Within r2SCAN, Cs₅K₂Pb₈ [R3̄m] is found to have an average volume per atom of 47 A^3/atom.